According to HSE06, rambergite (MnS) has a calculated band gap of 3.88 eV.